Calculated properties

gas-phase DI process e⁻ + SeCl(NiPr2) → 2e⁻ + SeCl⁺ + NiPr2
functional: CCSD(T)//ωB97X-D3(BJ)
remark: not checked against measurements
thermochemical threshold at 0 K: 11.72 eV

CaO [Fm-3m, cubic], (211)-oriented surface, slab: 15.6 Å, cut: stepped, 2D cell: 6.78 Å × 8.30 Å
functional: r²SCAN
remark: may be a surface state
E_vac − E_HOMO: 3.93 eV

Ru [P63/mmc, hexagonal], interstitial B paired with Cu substituting for Ru, 96-site supercell, pair separation 4.49 Å, 1 common host neighbor, B coordinated by 6 Ru
functional: RPBE on rescaled r2SCAN geometries
remark: not checked against measurements
binding energy (positive for attraction): 0.035 eV

amorphous In-Ga-O with In:Ga = 2:1, In atom (neighbours O at 2.20, 2.22, 2.29, 2.31 and 2.38 Å; H at 1.90 Å; nearest metal Ga at 3.31 Å; 1.9 Å from the defect) at an O vacancy holding one H (charge +1; as H on metal; the missing O was bonded to 4 In; nearest metals In at 2.2 Å, In at 2.2 Å, In at 2.4 Å, In at 2.6 Å and In at 3.6 Å)
functional: HSE06 on r2SCAN geometries
remark: such values missed their lab check, which had only other elements; a learned potential made the glass
¹¹⁵In nuclear quadrupole coupling constant (C_Q): -74 MHz
EFG asymmetry parameter η: 0.86

Ti2AlN [P63/mmc, hexagonal], cadmium-for-titanium substitution
functional: RPBE on r2SCAN geometries
remark: not checked against measurements
solution energy of Cd relative to bulk Cd and bulk Ti: 3.44 eV

the reaction RhH(PF3)4* → RhH(PF3)3* + PF3* on Rh(111) precovered with 5.7 CO per nm², 1.57 nm² cell
functional: rev-vdW-DF2
remark: this method missed its lab check on clean surfaces' barriers; any barrier to entering the layer is left out
saddle-point energy with respect to the gaseous reactant: -1.04 eV

TiSi2 [Cmcm], dissolved Zr, rich limits set by the pure elements or spontaneous vacancies, ignoring other compounds
functional: PBEsol on r2SCAN geometries
remark: the same calculation in r2SCAN missed its lab check; this route is in doubt
equilibrium activation energy for diffusion by the Ti vacancy mechanism, relative to its most stable site (Ti-rich limit): 8.60 eV
Si-rich equilibrium activation enthalpy of diffusion via V_Ti, with its most stable site as the zero of energy: 6.59 eV

a parallel bilayer of BN sliding from Ab Bc to Ab Ca stacking, under a vertical pressure of 0.5 GPa, sites lettered from the bottom, anions in capitals
functional: rev-vdW-DF2
remark: not checked against measurements
interlayer shear strength: 304 MPa

HfZrO4 [Pc, monoclinic], lanthanum–nitrogen complex (La_Hf–N_O), polar orthorhombic phase, Hf and Zr in alternate (001) planes, charge +1, spin 1/2, on the O site with 2 Hf and 2 Zr at a mean 2.19 Å, about C1 symmetry, nucleus: O with 2 Zr at 2.15 to 2.36 Å and 2 Hf at 2.18 to 2.33 Å, 2.57 Å from the atom with the most spin
functional: DD-PBE0 on HSE06 geometries
remark: this charge is never the stable one
isotropic ¹⁷O hyperfine constant A_iso: -12.5 MHz
¹⁷O anisotropic HFCC A_aniso (A∥ = A_iso + 2A_aniso): -6.60 MHz
¹⁷O nuclear quadrupole coupling e²Qq/h: -0.80 MHz
integrated spin magnetization in the atom's Voronoi volume: 0.038 electrons

SiHMe3 adsorbed on bare β-Si3N4(0001), coverage 0.67 per nm², intact
functional: rev-vdW-DF2//r2SCAN+rVV10
remark: not checked against measurements; the surface is metastable, as it has a lower form; at best metastable, as a reacted form is lower in r2SCAN+rVV10
energy of adsorption, negative when adsorption is favorable: -1.37 eV

α-cristobalite SiO2(101) with 4.9 single silanols per nm², band of the torsion of SeH bonded to Hf (one mode per cell) at the reacting site after the step O-HfCl3* + H2Se → O-HfCl2(SeH)* + HCl (earlier: HfCl4 binds at O-H and loses Cl as HCl), 1.6 nm² cell
functional: r2SCAN+rVV10
remark: such values missed their lab check in r2SCAN+rVV10; the product may have lower forms; less sure, as it couples to atoms that were held
ω_harm: 311 cm⁻¹

the aqueous cleavage of the Si-O bond of SiF3-OSiH3 (a cluster model of SiO2) by HF, 2 further explicit waters, etchant at 1 mol/L, associative path
functional: ωB97M-V/SMD//B3LYP-D4
remark: this method missed its lab check; the change with temperature is unreliable
effective activation Gibbs energy at 80 °C (maximum rise above the lowest preceding minimum, reactants included): 53.4 kJ/mol
lg(k/s⁻¹) per bond from Eyring theory at 80 °C and c(etchant) = 1 mol/L: 5.0